Computed values

According to hybrid DFT (HSE06), vanadium (V, which isn't a vacancy) on Hf's site in monoclinic HfO2 [P21/c] (charge -2, spin 3/2, about C1 symmetry, nucleus: O with 2 Hf at 1.99 to 2.01 Å and 1 V at 2.09 Å, 2.09 Å from the atom with the most spin) has a ¹⁷O principal hyperfine coupling constant (smallest in magnitude) of 0.79 MHz, an intermediate-magnitude principal value of the ¹⁷O hyperfine tensor of 1.45 MHz, a principal component of A(¹⁷O) with the largest absolute value of 2.72 MHz and a core-polarization contribution to the ¹⁷O isotropic hyperfine coupling constant of 0.12 MHz.

According to r2SCAN+rVV10, the band of the bend of OH bonded to Si (mixed with the Si-O stretch of OH bonded to Si; the higher in wavenumber of 2 such; 2 modes per cell) at the reacting site after the step Hf-O-H* + HfCl4 → Hf-O-HfCl3* + HCl (earlier: HfCl4 binds at O-H and loses Cl as HCl, then H2O replaces the grafted group's Cl with OH, releasing HCl (three times)) on Q³ α-cristobalite SiO2(101) surface (4.9 SiOH nm⁻²) (1.6 nm² cell) (remark: such values missed their lab check in r2SCAN+rVV10; the product may have lower forms) has a lowest harmonic frequency in the band of 918 cm^-1 and a harmonic vibrational frequency of the band's highest mode of 931 cm^-1.

According to r2SCAN on HSE06 geometries, substitutional platinum on the aluminum site in alpha-Al2O3 (charge +2, spin 1/2, about C1 symmetry, nucleus: O with 4 Al at 1.84 to 2.05 Å, 3.46 Å from the atom with the most spin) has a C_Q(¹⁷O) of 2.35 MHz and a Voronoi spin population of the atom of 0.036 electrons.